| compound | symmetry | theory | result |
|---|---|---|---|
| Tl3Ba2US6 | C2/m, #12 | r2SCAN+rVV10 | mean Bader charge (Tl) 0.58 e; mean Bader charge (Ba) 1.48 e; mean Bader charge (U) 2.16 e; mean Bader charge (S) -1.14 e |
| FePt6Cu | Fm-3m | r²SCAN | sizes of spin moments (with spin-orbit coupling, Fe) 3.51 μB; sizes of spin moments (with spin-orbit coupling, Pt) 0.19 μB; net spin moment (with spin-orbit coupling) 4.38 μB per formula unit |
| ZrNbB4 | Immm, #71 | r²SCAN | elastic constant (C44) 248 GPa; elastic constant (C55) 245 GPa; elastic constant (C66) 249 GPa |
| CaRh3Sn2 | P6mm, #183 | r²SCAN | plasma frequency 4.95 eV; rms Fermi velocity 6.12 ×10⁵ m/s; resistivity times mean free path 13.2 ×10⁻¹⁶ Ω m²; lowest plasma frequency 3.11 eV; highest plasma frequency 7.37 eV; resistivity times mean free path along best axis 6.36 ×10⁻¹⁶ Ω m² |